Computed values

We ran r2SCAN meta-GGA on Ca1 F1 H2 Rb1 [P4/mmm] and found that its electron density of states mass is 0.52 m_e, its effective density of conduction states at 300 K is 9.3e+18 per cm³, its distance to the next conduction band is 1.86 eV, its hole mass is 1.3 m_e, its hole density of states mass is 2.2 m_e and its effective density of valence states at 300 K is 8.2e+19 per cm³.
We ran r2SCAN+rVV10 on the rubidium thallium cadmium oxide RbTlCdO2 [C2/m] and found that its electron density of states mass is 0.82 m_e, its effective density of conduction states at 300 K is 1.9e+19 per cm³, its distance to the next conduction band is 0.89 eV, its hole mass is 2.3 m_e, its hole density of states mass is 4.6 m_e and its effective density of valence states at 300 K is 2.5e+20 per cm³.
When the strontium copper zirconium oxide SrCu3Zr4O12 [Im-3] is calculated with r2SCAN meta-GGA, the electron density of states mass is 10 m_e, the effective density of conduction states at 300 K is 8.4e+20 per cm³, the distance to the next conduction band of its spin is 0.00 eV, the hole mass is 3.4 m_e, the hole density of states mass is 7.3 m_e and the effective density of valence states at 300 K is 5e+20 per cm³.
We ran r2SCAN meta-GGA on C6 Cr1 Cs2 Fe1 N6 [Fm-3m] and found that its electron density of states mass is 7.8 m_e, its effective density of conduction states at 300 K is 5.5e+20 per cm³, its distance to the next conduction band of its spin is 0.00 eV, its distance to the conduction bottom of the other spin is 1.09 eV, its hole mass is 3.4 m_e and its hole density of states mass is 3.6 m_e.